Calculations on TiMoRu3Ir3 (space group P4mm) (on the lattice of TiMoRu3Ni3) with HSE yield a calculated VBM–CBM gap of 0.00 eV.

Calculations on Sr2CuZn (space group R3m) (+3.6% uniaxial strain along [11-20], other dimensions held) with r2SCAN+SOC yield a density of states within about 0.2 eV of the Fermi energy of 0.683 states/eV per atom and a mean Fermi speed of 5.151 10⁵ m/s.

Calculations on P2OSeS (space group P1) (on the lattice of As2OSeS) with GGA-PBEsol (remark: without LO-TO splitting) yield a highest Γ-point phonon frequency of 846 cm^-1.

Calculations on BrH3S (space group R3m, #160) ([1-100] axis strained uniaxially by -3%) with BEEF-vdW (remark: doubtful: it relaxed to a cell whose proportions differ from the given one's by over 8%) yield a volume of 18.2 Å^3/atom.

With GGA-PBEsol, we obtain for Ge2PdPt7 (space group Cm, #8) a density of states within about 0.4 eV of the Fermi energy of 0.578 states/eV per atom, a GH of 64.54 GPa, a Young's modulus (Voigt–Reuss–Hill average) of 176.6 GPa, a highest Γ-point phonon frequency of the simulation cell of 265.6 cm^-1, an E_mix (ref. Pd4Ge and Pt4Ge, both Cmmm) of -5.091 meV per atom and a ν_VRH of 0.368.

With BEEF-vdW, we obtain for Al2BInP4 (space group Amm2, #38) an enthalpy of formation of -0.22 eV per atom.

Calculations on CdCu2S4Ti (space group I-42m, #121) ([100] axis strained uniaxially by -0.5%) with GGA-PBEsol yield an E(ε) − E(0) of 0.054 meV per atom and a uniaxial stress (tension positive) of -0.177 GPa.

With GGA-PBEsol, we obtain for MoNb2AlC2 (space group P3m1) (remark: without LO-TO splitting) a highest Γ-point phonon frequency of 689 cm^-1.

With r²SCAN, we obtain for BaMgS2 (space group Pmmn, #59) a hole conductivity effective mass (directional harmonic mean) of 0.633 m₀.

With DFT-LDA, we obtain for Ir2Ni (space group Immm, #71) a calculated VBM–CBM gap of 0.00 eV.

Calculations on AgTi (space group Pmma, #51) (under biaxial strain of -1.2% in the (010) plane) with DFT-LDA yield a net magnetization of 0.30 μB/atom.

Calculations on AlBaGa2Zn (space group I-4m2, #119) ([001] axis strained uniaxially by -1%) with HSE03+SOC yield a density of states within about 0.2 eV of the Fermi energy of 0.296 states/eV per atom, an E(ε) − E(0) of 0.580 meV per atom and a uniaxial stress (tension positive) of -0.765 GPa.